Calculated properties

## the gas-phase reaction Sc(OiPr)3 + NH3 → Sc(NH2)(OiPr)2 + iPrOH
transition-state theory on r2SCAN-D4//PBE0-D3(BJ) results
remark: not checked against measurements; the saddle lies below the separated products; the reactants first form a complex; the barrier from the reactants' complex may be much higher
log10 of the rate per molecule in s⁻¹ under 100 Pa of the co-reactant (200 °C): -0.1
log10 of the rate per molecule in s⁻¹ under 100 Pa of the co-reactant (300 °C): 1.4
log10 of the rate per molecule in s⁻¹ under 100 Pa of the co-reactant (400 °C): 2.5

## the gas-phase reaction Ge(NMe2)4 + NH3 → Ge(NH2)(NMe2)3 + HNMe2
transition-state theory on ωB97M(2)//PBE0-D3(BJ) results
remark: not checked against measurements; the barrier from the reactants' complex may be much higher
log10 of the rate per molecule in s⁻¹ under 100 Pa of the co-reactant (200 °C): -11.7
log10 of the rate per molecule in s⁻¹ under 100 Pa of the co-reactant (300 °C): -9.2
log10 of the rate per molecule in s⁻¹ under 100 Pa of the co-reactant (400 °C): -7.4